Simulation summary

We ran optB88-vdW//r²SCAN+rVV10 on MoCl5 adsorbed on fully H-covered 4H-SiC(0001) with one adatom on each top Si site (simulation cell cross-section 0.98 nm²) (remark: not checked against measurements; on the hexagonally stacked one of this polytype's two terraces) and found that its molecular adsorption energy, E(surface + molecule) − E(surface) − E(molecule) is -0.49 eV.
We ran optB88-vdW//r²SCAN+rVV10 on Mo(CO)6 adsorbed on a full inhibitor layer of 1,3-dimethylimidazol-2-ylidene (bound by IMe → C5H7N2* + ½ H2; 3.4 per nm²), less one molecule per cell, on bare TiN(100) (1.78 nm² cell) (remark: not checked against measurements) and found that its molecular adsorption energy, E(surface + molecule) − E(surface) − E(molecule) is -1.09 eV.
We ran RPBE//r²SCAN+rVV10 on H2 adsorbed on a full inhibitor layer of HCOOH (bound by HCOOH → CHO2* + ½ H2; 7.4 per nm²) on bare W(110) (1.48 nm² cell) (remark: r2SCAN+rVV10 missed its lab check on layers' densities and losses) and found that its molecular adsorption energy, E(surface + molecule) − E(surface) − E(molecule) is 0.04 eV.
When GaCl3 adsorbed on a full inhibitor layer of aniline (bound by aniline + OH* → C6H6N* + H2O; 4.2 per nm²) on amorphous HfO2 with 6.7 OH/nm² (simulation cell cross-section 1.19 nm²) is calculated with optB88-vdW//r²SCAN+rVV10 (remark: not checked against measurements; one patch of a glass that a learned potential made), the molecular adsorption energy, E(surface + molecule) − E(surface) − E(molecule) is -1.08 eV.
When tricarbonyl(trimethylenemethane)ruthenium adsorbed on a full inhibitor layer of butylsilane (bound by SiH3(nBu) → SiC4H10* + H2; 6.3 per nm²), less one molecule per cell, on Ru(0001) (clean surface) (simulation cell cross-section 1.57 nm²) is calculated with r²SCAN+rVV10 (remark: not checked against measurements; the reference layer relaxed to a lower form), the molecular adsorption energy, E(surface + molecule) − E(surface) − E(molecule) is -0.42 eV.
When HfCl4 adsorbed on a full inhibitor layer of octylphosphonic acid (bound by OctPO3H2 → PC8H18O3* + ½ H2; 5.4 per nm²), less one molecule per cell, on Cu(111) (clean surface) (simulation cell cross-section 1.48 nm²) is calculated with r²SCAN+rVV10 (remark: not checked against measurements; the reference layer relaxed to a lower form), the molecular adsorption energy, E(surface + molecule) − E(surface) − E(molecule) is -0.35 eV.
When (1-ethyl-1,4-cyclohexadiene)(ethylbenzene)ruthenium adsorbed on bare (001) face of TiSi2 in the C54 structure (Strukturbericht notation) (simulation cell cross-section 1.57 nm²) is calculated with r²SCAN+rVV10 (remark: not checked against measurements; the adsorbed molecule has a nearly broken bond; the slab has a lower form), the molecular adsorption energy, E(surface + molecule) − E(surface) − E(molecule) is -3.48 eV.
We ran RPBE//r²SCAN+rVV10 on trimethylaluminium adsorbed on non-crystalline RuO2 skin on Ru(0001) carrying 3.8 OH groups per nm² (native oxide of ruthenium, modelled) (simulation cell cross-section 1.57 nm²) (remark: not checked against measurements; a lower, reacted state exists; includes a change of the surface's moments; includes a rearrangement of the surface; its electronic state is in doubt; one patch of a glass that a learned potential made) and found that its molecular adsorption energy, E(surface + molecule) − E(surface) − E(molecule) is -0.36 eV.
When tetrakis(dimethylamido)hafnium adsorbed on a full inhibitor layer of butanethiol (bound by BuSH → C4H9S* + H*; 3.6 per nm²), less one molecule per cell, on unpassivated (111)-oriented CoSi2 with a terminal Si-Co-Si trilayer (simulation cell cross-section 1.10 nm²) is calculated with rev-vdW-DF2//r²SCAN+rVV10 (remark: not checked against measurements), the molecular adsorption energy, E(surface + molecule) − E(surface) − E(molecule) is -0.99 eV.
We ran optB88-vdW//r²SCAN+rVV10 on dicarbonyl(methylcyclopentadienyl)(nitrosyl)molybdenum adsorbed on a full inhibitor layer of bis(dimethylamino)dimethylsilane (bound by SiMe2(NMe2)2 + H* → SiC4H12N* + C2H7N; 2.1 per nm²) on amorphous SiO2 with 4.1 OH/nm² (simulation cell cross-section 1.45 nm²) (remark: not checked against measurements; one patch of a glass that a learned potential made; the slab has a lower form) and found that its molecular adsorption energy, E(surface + molecule) − E(surface) − E(molecule) is -1.01 eV.
When H2 adsorbed on Cu2O(100), 5.6 bridging OH per nm², as native-oxide model for Cu, with O-MoF5* from MoF6 + O-H* → O-MoF5* + HF (simulation cell cross-section 1.43 nm²) is calculated with r²SCAN+rVV10 (remark: not checked against measurements; the precursor's own reaction is doubtful), the molecular adsorption energy, E(surface + molecule) − E(surface) − E(molecule) is -0.06 eV.
When tetrakis(dimethylamido)hafnium adsorbed on a full inhibitor layer of aniline (bound by aniline → C6H6N* + H*; 2.7 per nm²) on bare amorphous Al2O3 (1.11 nm² cell) is calculated with ωB97M-V//r²SCAN+rVV10 (remark: not checked against measurements; one patch of a glass that a learned potential made), the molecular adsorption energy, E(surface + molecule) − E(surface) − E(molecule) is -1.41 eV.
We ran rev-vdW-DF2//r²SCAN+rVV10 on tricarbonyl(trimethylenemethane)ruthenium adsorbed on a full inhibitor layer of (dimethylamino)trimethylsilane (bound by SiMe3(NMe2) + H* → SiC3H9* + C2H7N; 3.4 per nm²) on OH/H-terminated Si(100)-(2×1) (one of each per dimer, all OH on the same side of the dimer row) (simulation cell cross-section 1.18 nm²) (remark: not checked against measurements) and found that its molecular adsorption energy, E(surface + molecule) − E(surface) − E(molecule) is -0.34 eV.
When H2 adsorbed on amorphous WO3 with 4.1 OH per nm² (a model of tungsten's native oxide), carrying the product of MoF6 → MoF5* + F* (simulation cell cross-section 1.46 nm²) is calculated with optB88-vdW//r²SCAN+rVV10 (remark: not checked against measurements; one patch of a glass that a learned potential made; the precursor's own reaction is doubtful), the molecular adsorption energy, E(surface + molecule) − E(surface) − E(molecule) is -0.14 eV.
When trimethoxy(propyl)silane adsorbed on wurtzite CoO(0001) with 5.7 bridging OH per nm² (a model of cobalt's native oxide) (1.40 nm² cell) is calculated with rev-vdW-DF2//r²SCAN+rVV10 (remark: not checked against measurements; includes a rearrangement of the surface; this method nearly closes the oxide's gap), the molecular adsorption energy, E(surface + molecule) − E(surface) − E(molecule) is -1.17 eV.
We ran optB88-vdW//r²SCAN+rVV10 on tricarbonyl(trimethylenemethane)ruthenium adsorbed on a full inhibitor layer of aniline (bound by aniline → aniline*; 1.3 per nm²) on bare Ir(111) (1.59 nm² cell) (remark: not checked against measurements) and found that its molecular adsorption energy, E(surface + molecule) − E(surface) − E(molecule) is -0.74 eV.
When H2 adsorbed on amorphous TiO2 with 4.1 OH per nm², carrying the product of O-H* + Ru(dmpd)2 → O-Ru(dmpd)* + Hdmpd (1.46 nm² cell) is calculated with r²SCAN+rVV10 (remark: not checked against measurements; one patch of a glass that a learned potential made; the precursor's own reaction is doubtful), the molecular adsorption energy, E(surface + molecule) − E(surface) − E(molecule) is -0.48 eV.
When tricarbonyl(trimethylenemethane)ruthenium adsorbed on a full inhibitor layer of aniline (bound by aniline + OH* → C6H6N* + H2O; 3.3 per nm²) on hydroxyl-covered hexagonal La2O3(0001) (OH coverage 10.0 nm⁻²) (simulation cell cross-section 1.20 nm²) is calculated with ωB97M-V//r²SCAN+rVV10 (remark: not checked against measurements; includes a rearrangement of the surface; the slab has a lower form; the surface has many forms, and lower ones may exist), the molecular adsorption energy, E(surface + molecule) − E(surface) − E(molecule) is -0.78 eV.
We ran r²SCAN+rVV10 on tetrakis(dimethylamido)hafnium adsorbed on a full inhibitor layer of butanethiol (bound by BuSH → C4H9S* + ½ H2; 7.0 per nm²) on Rh(111) (clean surface) (simulation cell cross-section 0.99 nm²) (remark: not checked against measurements; r2SCAN+rVV10's magnetism here may be an artefact) and found that its molecular adsorption energy, E(surface + molecule) − E(surface) − E(molecule) is -0.53 eV.
When H2 adsorbed on a full inhibitor layer of trimethoxy(propyl)silane (bound by Si(nPr)(OMe)3 → SiC6H15O3* + ½ H2; 1.8 per nm²) on Pt(111) (clean surface) (simulation cell cross-section 1.67 nm²) is calculated with rev-vdW-DF2//r²SCAN+rVV10 (remark: r2SCAN+rVV10 missed its lab check on layers' densities and losses), the molecular adsorption energy, E(surface + molecule) − E(surface) − E(molecule) is -0.04 eV.
We ran ωB97M-V//r²SCAN+rVV10 on H2O adsorbed on a full inhibitor layer of butanoic acid (bound by nPrCOOH + NH2* → C4H7O2* + NH3; 4.3 per nm²) on a-Si3N4 slab terminated by NH2 (4.3 nm⁻²) and NH (4.3 nm⁻²) (simulation cell cross-section 1.16 nm²) (remark: r2SCAN+rVV10 missed its lab check on layers' densities and losses; one patch of a glass that a learned potential made; the slab has a lower form) and found that its molecular adsorption energy, E(surface + molecule) − E(surface) − E(molecule) is -0.63 eV.
When H2 adsorbed on AlN(0001), with NH2 on three in four of the top Al atoms and NH3 on the rest, carrying the product of Ru(PhEt)(Et-chd) → Ru(PhEt)* + Et-chd (simulation cell cross-section 1.00 nm²) is calculated with r²SCAN+rVV10 (remark: not checked against measurements; includes a rearrangement of the surface; the polar slab has an unscreened field; the precursor's own reaction is doubtful), the molecular adsorption energy, E(surface + molecule) − E(surface) − E(molecule) is -0.09 eV.
We ran optB88-vdW//r²SCAN+rVV10 on dicarbonyl(cyclopentadienyl)(ethyl)ruthenium adsorbed on uncovered cubic TaN(100) in a distorted form (simulation cell cross-section 1.54 nm²) (remark: not checked against measurements; a structure isn't fully relaxed; its electronic state is in doubt; the ideal slab's distortion is peculiar to this cell) and found that its molecular adsorption energy, E(surface + molecule) − E(surface) − E(molecule) is -2.66 eV.
We ran r²SCAN+rVV10 on tetrakis(dimethylamido)hafnium adsorbed on a full inhibitor layer of butylphosphonic acid (bound by BuPO3H2 → PC4H10O3* + ½ H2; 5.4 per nm²) on Co(0001) (clean surface) (simulation cell cross-section 1.47 nm²) (remark: not checked against measurements) and found that its molecular adsorption energy, E(surface + molecule) − E(surface) − E(molecule) is -0.58 eV.